DFT results

formula & symmetry & theory & mean Bader basin volume (Tl) [Å³] & mean Bader basin volume (Fe) [Å³] & mean Bader basin volume (Cr) [Å³] & mean Bader basin volume (F) [Å³] \\
\hline
Tl$_{2}$FeCrF$_{6}$ & No. 139 & r2SCAN+U & 25.7 & 9.4 & 10.4 & 13.3 \\